First-principles data

Formula, Space group, Case, Functional, Remark, Result, lab value
GeTe5, #63, -, r2SCAN, doubtful, DOS near EF (about ±0.4 eV) 0.441 states/eV per atom, -
SbTeSe4, #15, +1.5% biaxial strain in the (001) plane, HSE06+D3(BJ), -, DOS near EF (about ±0.4 eV) 0.327 states/eV per atom, -
FeSi5, I4/mcm, -3% biaxial strain in the (001) plane, r2SCAN+rVV10, -, DOS near EF (about ±0.4 eV) 0.457 states/eV per atom; elastic strain energy 25.93 meV/atom; average in-plane stress (tensile positive) -11.29 GPa, -
PbSi5, #42, at 0.5 GPa, r2SCAN, -, DOS near EF (about ±0.4 eV) 0.092 states/eV per atom, -
Hf2Ta7C6, #1, -, HSE06, -, DOS near EF (about ±0.4 eV) 0.233 states/eV per atom, -
CuIn4GaO8, #216, -, BEEF-vdW, "doubtful: the average over energy may be far from the value at the Fermi level itself, and can even change the other way", DOS near EF (about ±0.4 eV) 0.399 states/eV per atom; spin polarization near the Fermi level -35.60 %, -
IrPtNi4Si6, #25, -, PBEsol, -, DOS near EF (about ±0.4 eV) 0.260 states/eV per atom, -
Mn2ZnAu3, Cmmm, -, r2SCAN, -, DOS near EF (about ±0.4 eV) 0.388 states/eV per atom; highest spin magnetic moment among all atomic sites 4.111 μ_B, -
manganese aluminum germanide, #59, spins parallel, LDA, -, DOS near EF (about ±0.4 eV) 0.638 states/eV per atom; spin polarization near the Fermi level -47.23 %; highest spin magnetic moment among all atomic sites 1.561 μ_B, "MnAlGe (Cu2Sb type, P4/nmm): ordered moment 1.7 μB (for Mn, M(I) site)"
elemental tin, #63, +3% biaxial strain in the (001) plane, PBEsol, -, DOS near EF (about ±0.4 eV) 0.161 states/eV per atom; elastic strain energy 15.60 meV/atom; average in-plane stress (tensile positive) 2.099 GPa, -
Fe2PtNi9, #123, -, PBEsol, -, DOS near EF (about ±0.4 eV) 1.081 states/eV per atom; spin polarization near the Fermi level -49.55 %; highest spin magnetic moment among all atomic sites 2.804 μ_B; MAE (positive for easy axis) -0.129 meV/atom; Ku -1.894 MJ/m³; orbital moment of the most magnetic element 0.044 μ_B, -
MnFeCo20Ni2, #38, -, BEEF-vdW, -, DOS near EF (about ±0.4 eV) 1.110 states/eV per atom; spin polarization near the Fermi level -38.97 %; highest spin magnetic moment among all atomic sites 2.254 μ_B, -
BaFePtP2, #22, -, BLYP, -, DOS near EF (about ±0.4 eV) 0.626 states/eV per atom; highest spin magnetic moment among all atomic sites 1.752 μ_B, -
Ru4CuAl3, #123, -, mBEEF, -, DOS near EF (about ±0.4 eV) 0.884 states/eV per atom, -
Fe7Ni5, #25, -, HSE12s, -, DOS near EF (about ±0.4 eV) 0.267 states/eV per atom; spin polarization near the Fermi level -28.54 %; highest spin magnetic moment among all atomic sites 3.381 μ_B, -
W3NbS6Te2, Imm2, on the lattice of W3VS6Te2, r2SCAN+D3(BJ), -, DOS near EF (about ±0.4 eV) 0.282 states/eV per atom, -